First-principles data

At the DFT-PBEsol level, Au2Be in I4/mmm shows an electron-phonon resistivity at 300 K of 6.8 μΩ cm.
According to DFT-PBE, Cs2Pt3Te2Se2 in R3m has a mean atomic volume of 35.5 Å³/atom.
At the r2SCAN+rVV10 level, ZnLiGe in P4/nmm shows a heat of formation of -0.19 eV/atom.
At the Boltzmann equation in r2SCAN level, cubic RuTe2 shows a Tr(κL)/3 (r2SCAN, T = 300 K) of 17.1 W m-1 K-1.
According to DFT (r2SCAN), V3ScSm2O12 in I4_1/amd has a static k value of 16.5.
At the DFT-PBEsol level, Cu2PtPd in P-6m2 shows a crystal density of 13.39 g/cc and a total density of states (TDOS) at EF of 0.43 per eV per atom.
At the r2SCAN+rVV10 level, BaSrNBr in R-3m (remark: without LO-TO splitting) shows a highest-frequency Γ mode without LO–TO splitting of 430 1/cm.
According to a calculation of effective masses (r2SCAN on HSE06+D3's structure, without spin-orbit coupling), rhombohedral BiI3 has an avg. mh* of 1.48 m_e, an electron DOS mass of 1.63 m_e, a minimum directional electron effective mass of 0.57 m_e, a heaviest principal electron mass of 2.02 m_e, an interband spacing to the next-higher band at the electron band edge of 0.25 eV and a hole density-of-states effective mass of 5.09 m_e.
At the r2SCAN+rVV10 level, Cs3Au3Bi2 in R-3m shows a theoretical bandgap energy of 1.27 eV.
According to r2SCAN+rVV10, RbBr3 in P21 has a net spin moment of 0.00 Bohr magnetons per atom.
According to r2SCAN+rVV10, from the Fermi surface, Zn4Pd3 in Immm has a direction-averaged plasma frequency of 6.74 eV.
At the DFT (r2SCAN) level, Mg2P2Se6 in R-3 shows an effective mass of electrons of 0.68 m_e.
According to DFT (r2SCAN), MoBi2O6 in Aea2 has a high-frequency dielectric constant of 5.97.
At the DFT (r2SCAN) level, BePtIrB2 in P4/nmm shows a theoretical bandgap energy of 0.00 eV.
According to r2SCAN+rVV10, ReIrAs2Te2 in P2_1 has a mean atomic volume of 20.3 Å³/atom.
According to r2SCAN+rVV10, for the best-conducting or the mean polarisation, PdTe3Se2 in P-3m1 (remark: above a zero of ε1 at 0.49 eV that is too damped to count) has a lowest plasmon excitation energy (polarization-averaged or polarized along the best-conducting direction) of 5.70 eV.
At the DFT (r2SCAN) level, BaInSn in P3m1 shows an electrical resistivity of a square nanowire 8 nm wide at 300 K (r2SCAN) of 125.5 μΩ cm.
According to DFT (r2SCAN), FeTb2N3 in Immm (remark: 4f levels left out) has a theoretical lowest direct bandgap of 0.91 eV.
At the DFT (r2SCAN) level, SnCuNd3S7 in P6_3 shows a high-frequency dielectric constant of 7.03, a wavenumber of the lowest optical phonon at the Γ point of 44 1/cm, a highest zone-centre vibrational frequency including the LO shift of 394 1/cm and an average polar-mode frequency ⟨ω⟩ of 134 1/cm.
At the G0W0@r2SCAN (with r2SCAN's spin-orbit coupling added) level, PbZrO3 in Pnma shows a smallest direct bandgap in single-shot GW (G₀W₀) with spin–orbit effects of 3.71 eV and a theoretical direct QP gap minus fundamental QP gap (G_0W_0, SOC included) of 0.03 eV.
At the hybrid DFT (HSE06) level, stannite-type ZnCu2SiTe4 shows a mean atomic volume of 26.9 Å³/atom.
According to DFT (r2SCAN), TaNaN2 in R-3m has a Debye average elastic wave velocity (vm) of 3.83 km s⁻¹, a maximum sound velocity over all directions of 7.43 km s⁻¹, a lowest elastic wave velocity along any direction of 2.67 km s⁻¹, a Zac (polycrystalline) of 48.4 MRayl and a minimum lattice thermal conductivity at 300 K (Cahill model) of 1.19 W m-1 K-1.
At the r2SCAN+rVV10 level, CsIBr2 in Pnma shows an I EFG Vzz of 160.24 10²¹ V/m², an iodine quadrupole asymmetry parameter of 0.02 and a highest ν_NQR(¹²⁷I) of 799.7 MHz.
At the r2SCAN, of the electrons alone, at long wavelengths level, PtPbO2 in Imma shows an index of refraction (n) of 3.099 and a n_max − n_min of 0.203.